First-principles data

formula, symmetry, system, functional, remark, result
monoclinic LiSn2O3(OH)3, Cm, "scheme: MBD-FI, parts: layers", HSE06 without dispersion (on r2SCAN+rVV10's structures), -, exfoliation energy per unit area from dispersion-uncorrected HSE06 52.5 meV/Å^2
monoclinic AgMgSiTe3, C2/m, -, r2SCAN+rVV10, -, net magnetic moment μ 0.00 μB per atom
rhombohedral ScCuSb(01-12) slab, R3m, -, r²SCAN, -, surface energy γ 1.32 J m⁻²
tetragonal Al2BiAs, I-42d, -, r2SCAN+rVV10, with spin-orbit coupling, energy above the convex hull of competing phases 64 meV atom⁻¹
monoclinic MgNi26Pd2In8Ga3N8, Pm, -, r²SCAN, -, net magnetic moment μ 0.00 μB per atom
tetragonal BaCaFe2O5, P4/mmm, -, r2SCAN+U, -, G 70 GPa; Young's modulus 179 GPa
tetragonal Sc4Ti2Cu8Be12Zn3, I4/mmm, -, r²SCAN, -, G 90 GPa; Young's modulus 217 GPa
hexagonal Ta5B2C4, P-6m2, rich: C, r²SCAN, -, "E_surf for the lowest-energy termination of the most easily formed face in the C-rich limit 2.89 J m⁻²; Φ (lowest-energy face, lowest-energy termination, C-rich limit) 6.40 eV"
monoclinic FeSiB, C2/m, -, r²SCAN, -, minimum site-exchange energy of two unlike atoms 1.69 eV
cubic Ba4Ta6O19, I23, -, r2SCANh, -, net magnetic moment μ 0.00 μB per atom
rhombohedral TiNbN2, R-3m, -, GGA-PBEsol, -, formation energy per atom -1.55 eV per atom
orthorhombic YFeSi, Pnma, -, r²SCAN, -, net magnetic moment μ 0.00 μB per atom
orthorhombic Li2InBS3(210) slab, Pnma, -, r2SCAN+rVV10, -, surface energy γ 0.34 J m⁻²
KS6, P1, -, HSE, -, computed band gap 2.13 eV
triclinic CuHfRuNb7O21(1-10) slab, P1, -, r²SCAN, may be polar, surface energy γ 0.80 J m⁻²
orthorhombic MgZn2Be3S6, Pna21, -, r²SCAN, -, volume 17.3 Å³ per atom